DFT results

m-hafnia, Si replacing Hf, M_tot = 1 μ_B at q = +1, M_tot = 0 μ_B at q = 0 / DD-r2SCAN (remark: the host also self-traps holes; such values missed their lab check) / optical ionization energy (vertical) for hole detrapping from charge +1 2.77 eV